DFT results

When FeSi-type CrGe (biaxially strained by -1% in the (001) plane) is calculated with PBEsol, the density is 8.075 g/cm^3, the nearest-neighbor distance averaged over all atoms is 2.371 Å, the min. Ge–1NN distance is 2.371 Å, the maximum first-shell Ge–neighbour separation r$_{max}$ is 2.918 Å and the lattice strain perpendicular to the (001) planes is 0.716 %.

When cubic double perovskite TaCrSr$_{2}$O$_{6}$ (AFM stacking of FM (111) layers) is calculated with r2SCAN, the magnetic moment is 0.00 μB per atom.